{"compound": "Si3C2Ge (110) surface", "space_group": "C2221, orthorhombic", "system": "13.6 Å slab", "method": "HSE03", "calculated band-gap energy [eV]": 0.93}
{"compound": "Al3Cu", "space_group": "P-3m1, trigonal", "system": "neutral Al vacancy (next to 12 Al), Cu-rich case, periodic cell with 36 atoms", "method": "PET-OMat-S (machine-learned potential)", "E_f [eV]": 0.41}
{"compound": "FeB-type HfSi", "space_group": "Pnma", "system": "(100) surface, 10.3 Å film", "method": "LDA", "E_vac − E_F [eV]": 3.12}
{"compound": "GaLiGe (11-20) surface", "space_group": "P63mc, hexagonal", "system": "4.2 Å slab", "method": "SCAN", "remark": "doubtful: it includes the strain energy of another functional's geometry", "specific surface energy [J/m^2]": 0.75}